Ni7Hf in Fm-3m, (111) slab by r²SCAN -> surface energy per unit area 1.98 J/m2